Simulation summary

Calculations on cubic NaKHgTe (space group F-43m) with PET-OMat-S (machine-learned potential) yield an aggregate compressional wave velocity VP of 2.232 km s⁻¹, a polycrystalline transverse sound velocity of 1.081 km s⁻¹ and a θD from the mean sound velocity of 113.0 K.
With HSE06, we obtain for monoclinic Ti4TaWAl6 (space group C2/m) an aggregate compressional wave velocity VP of 6.280 km s⁻¹, a polycrystalline transverse sound velocity of 3.555 km s⁻¹ and a θD from the mean sound velocity of 468.6 K.
Calculations on triclinic Ag4Al4S5O3 (space group P1) with PBEsol yield an aggregate compressional wave velocity VP of 4.420 km s⁻¹, a polycrystalline transverse sound velocity of 2.006 km s⁻¹ and a θD from the mean sound velocity of 258.5 K.
With r2SCAN, we obtain for cubic Nb6RhAu (space group Pm-3) an aggregate compressional wave velocity VP of 5.581 km s⁻¹, a polycrystalline transverse sound velocity of 2.894 km s⁻¹ and a θD from the mean sound velocity of 372.4 K.
With PBEsol, we obtain for Sr2Al3GaS4Se4 (space group Pm) an aggregate compressional wave velocity VP of 4.247 km s⁻¹, a polycrystalline transverse sound velocity of 2.465 km s⁻¹ and a θD from the mean sound velocity of 280.4 K.
Calculations on TaNb2C2 (space group Immm) with PBEsol yield an aggregate compressional wave velocity VP of 6.606 km s⁻¹, a polycrystalline transverse sound velocity of 3.780 km s⁻¹ and a θD from the mean sound velocity of 534.4 K.
With PBEsol, we obtain for Hf2GaC (space group R-3m) an aggregate compressional wave velocity VP of 4.909 km s⁻¹, a polycrystalline transverse sound velocity of 2.910 km s⁻¹ and a θD from the mean sound velocity of 382.1 K.
Calculations on Mg2TaN3 (space group C2/m) with PBEsol yield an aggregate compressional wave velocity VP of 7.270 km s⁻¹, a polycrystalline transverse sound velocity of 4.431 km s⁻¹ and a θD from the mean sound velocity of 668.9 K.
With MACE-MPA-0 (machine-learned potential), we obtain for cubic Au2ZnGe (space group Fm-3m) an aggregate compressional wave velocity VP of 2.786 km s⁻¹, a polycrystalline transverse sound velocity of 0.279 km s⁻¹ and a θD from the mean sound velocity of 36.48 K.
With PBEsol, we obtain for Ca4Cu4SbAs3 (space group I4mm) an aggregate compressional wave velocity VP of 4.716 km s⁻¹, a polycrystalline transverse sound velocity of 2.727 km s⁻¹ and a θD from the mean sound velocity of 333.6 K.
With PBEsol, we obtain for NaCd2GaSe2S2 (space group Fmm2) an aggregate compressional wave velocity VP of 3.774 km s⁻¹, a polycrystalline transverse sound velocity of 1.762 km s⁻¹ and a θD from the mean sound velocity of 200.8 K.
With PBEsol, we obtain for orthorhombic CaPdAu (space group Imma) an aggregate compressional wave velocity VP of 4.083 km s⁻¹, a polycrystalline transverse sound velocity of 2.104 km s⁻¹ and a θD from the mean sound velocity of 261.1 K.
Calculations on cubic Li9NSe3 (space group Pm-3m) with PET-OMat-S (machine-learned potential) yield an aggregate compressional wave velocity VP of 5.348 km s⁻¹, a polycrystalline transverse sound velocity of 3.267 km s⁻¹ and a θD from the mean sound velocity of 441.3 K.
Calculations on orthorhombic In3BP3Sb (space group Amm2) with PBEsol yield an aggregate compressional wave velocity VP of 4.822 km s⁻¹, a polycrystalline transverse sound velocity of 2.665 km s⁻¹ and a θD from the mean sound velocity of 309.4 K.
With PBEsol, we obtain for tetragonal Ir8CoRu (space group P4/m) an aggregate compressional wave velocity VP of 5.743 km s⁻¹, a polycrystalline transverse sound velocity of 3.353 km s⁻¹ and a θD from the mean sound velocity of 463.6 K.
With PBEsol, we obtain for monoclinic AlInSSe2 (space group Cc) an aggregate compressional wave velocity VP of 3.300 km s⁻¹, a polycrystalline transverse sound velocity of 1.944 km s⁻¹ and a θD from the mean sound velocity of 216.8 K.